{"compound": "CoAgCuAl", "space_group": "I-4m2", "system": "-1% biaxial strain in the (001) plane", "method": "DFT (PBEsol)", "density of states N(E) averaged over approximately EF ± 0.4 eV [states/eV per atom]": 0.886, "maximum atom-resolved spin moment [Bohr magnetons]": 0.889, "energy relative to the unstrained structure [meV atom⁻¹]": 1.245, "average of the two in-plane principal stresses (tension taken as positive) [GPa]": -1.494}
{"compound": "Ta2NbC3 (tantalum niobium carbide)", "space_group": "No. 187", "system": "-2% uniaxial strain along [0001]", "method": "optB88-vdW", "density of states N(E) averaged over approximately EF ± 0.4 eV [states/eV per atom]": 0.422}
{"compound": "Hf3Zr3Al6C10", "space_group": "P3m1", "method": "DFT-LDA", "density of states N(E) averaged over approximately EF ± 0.4 eV [states/eV per atom]": 0.091}
{"compound": "BaPtP (barium platinum phosphide)", "space_group": "No. 198", "method": "DFT (PBE)", "density of states N(E) averaged over approximately EF ± 0.4 eV [states/eV per atom]": 0.401}
{"compound": "HfZr2Ti3N6 (hafnium zirconium titanium nitride)", "space_group": "No. 12", "system": "-1.5% biaxial strain in the (001) plane, other dimensions held", "method": "DFT (PBEsol)", "density of states N(E) averaged over approximately EF ± 0.4 eV [states/eV per atom]": 0.398, "energy relative to the unstrained structure [meV atom⁻¹]": 11.05, "average of the two in-plane principal stresses (tension taken as positive) [GPa]": -11.18}
{"compound": "PtSn3P2", "space_group": "P1", "method": "r2SCAN meta-GGA", "density of states N(E) averaged over approximately EF ± 0.4 eV [states/eV per atom]": 0.128}
{"compound": "GeSi5W10", "space_group": "No. 42", "system": "+1.2% uniaxial strain along [010]", "method": "DFT (PBEsol)", "density of states N(E) averaged over approximately EF ± 0.4 eV [states/eV per atom]": 0.558, "energy relative to the unstrained structure [meV atom⁻¹]": 2.366, "uniaxial stress σ (positive in tension) [GPa]": 4.528}
{"compound": "TiNb3O8 (titanium niobium oxide)", "space_group": "No. 71", "system": "at 16 GPa", "method": "PW91", "density of states N(E) averaged over approximately EF ± 0.4 eV [states/eV per atom]": 0.401}